DFT results

According to r2SCAN and r2SCAN+rVV10, AgIn$_2$SbTe$_2$ (space group No. 36) has a static dielectric constant of 16. At the HSE06 level, MgFeTeO$_6$ (space group No. 149) shows an electronic dielectric constant of 4.82, a refr. index of 2.20, a n$_{max}$ − n$_{min}$ of 0.498, a below-gap reflectance of 0.140 and a high-frequency polarizability α$_∞$ of 13.3 Å³ per formula unit. At the r²SCAN level, olivine-type NaGdGeO$_4$ (temp. 300 K) shows a median mean free path (MFP) of heat-conducting phonons of 31 nm, a median group velocity of heat-carrying phonons of 2.6 km/s and a median lifetime of heat-carrying phonons of 11 ps. At the r²SCAN level, cubic Rb₂NaRhF₆ (space group Fm-3m) (temp. 300 K) shows a frequency below which phonons contribute 50% of κ$_L$ in 100 nm grains of 56 cm^-1 and a frequency below which phonons contribute 90% of κ$_L$ in 100 nm grains of 114 cm^-1. At the r²SCAN level, Ba$_2$GeO$_4$ (space group No. 14) shows an electron Fröhlich coupling constant of 2.75, an e⁻ polaron binding energy of 121 meV, an e⁻ polaron eff. mass of 0.72 m_0, a Fröhlich electron-phonon coupling parameter for holes of 8.10 and a mean energy of the longitudinal polar phonons of 42 meV. At the r2SCAN+rVV10 level, alpha-GeTe (space group R3m) shows a sum of the 0 K compliance matrix elements S$_{11}$ and S$_{12}$ of 10.2 1/TPa, an elastic compliance constant s$_{13}$ at T = 0 K of -5.10 1/TPa and an elastic compliance constant s$_{33}$ at T = 0 K of 29.8 1/TPa. At the r2SCAN + SOC level, ordered Sr$_{0.5}$Ca$_{0.5}$P (space group No. 189) (remark: The undoped crystal's own electrons and holes change the coefficient by 10 μV/K or more up to 10¹⁹ per cm³ at 900 K, and the second set's often at heavier doping and lower temperature too. Those values hang on the gap, and on giving electrons and holes the same relaxation time. r2SCAN usually makes a gap too narrow. HSE06 gives these bands a gap of 1.11 eV) shows a 600 K conductivity-to-relaxation-time ratio (undoped) of 0.0060 ×10¹⁸ per Ω m s and a 900 K conductivity-to-relaxation-time ratio (undoped) of 0.13 ×10¹⁸ per Ω m s. At the HSE06 level, p-type transport in SrGeO$_3$ (space group No. 2) (remark: The holes are so heavy that they may hop rather than move in bands, which the calculation assumes) shows a 300 K Seebeck coefficient when doped to 1e+18 carriers per cubic centimeter of 728 μV/K, a 300 K Seebeck coefficient when doped to 1e+19 carriers per cubic centimeter of 529 μV/K, a 300 K Seebeck coefficient when doped to 1e+20 carriers per cubic centimeter of 330 μV/K and a 300 K Seebeck coefficient when doped to 1e+21 carriers per cubic centimeter of 127 μV/K.